Simulation summary

Q: What does PBEsol+D3(BJ) give for ordered Ba0.25Sr0.5Ca0.25Te [P2/m, #10] (remark: doubtful: it includes the strain energy of another functional's geometry)?
A: The formation enthalpy is -1.7 eV/atom.

Q: What does LDA give for Mg2CdN2 [C2/m, #12] (remark: doubtful: it includes the strain energy of another functional's geometry)?
A: The formation enthalpy is -0.4 eV/atom.

Q: What does MS2 give for Pd3SeS5 [R3, #146] (remark: doubtful: it includes the strain energy of another functional's geometry)?
A: The formation enthalpy is -0.2 eV/atom.

Task: estimate the r2SCAN result for W8AlB3 [P422].
Answer: formation enthalpy -0.1 eV/atom

Q: What does r2SCAN give for Ta2Nb3Ge [R-3m]?
A: The formation enthalpy is 0.0 eV/atom.

Q: What does PBEsol give for Ga3InNAs3 [Pmm2, #25]?
A: The formation enthalpy is -0.1 eV/atom.

Q: What does HSE06 give for CdTl4Sb4Se [R3m]?
A: The formation enthalpy is -0.1 eV/atom.

Q: What does LDA give for CaMgTe2 [R-3m]?
A: The formation enthalpy is -1.3 eV/atom.